formula & space group & system & theory & remark & result \\
\hline
Hg$_{3}$Se$_{2}$Te$_{2}$Zn & R3m & - & GGA-PBEsol & without LO-TO splitting & top optical phonon 179 cm⁻¹ \\
MgMn$_{2}$Te$_{4}$ & I4$_{1}$/amd & neutral Mg vacancy defect (Vac$_{Mg}$), periodic cell with 28 atoms & HSE & - & density of states within about 0.4 eV of the Fermi level 0.325 states/eV per atom; spin polarisation near the Fermi level 94.35 %; net spin moment of the cell 30 μB; largest spin moment on one atom 4.429 μB \\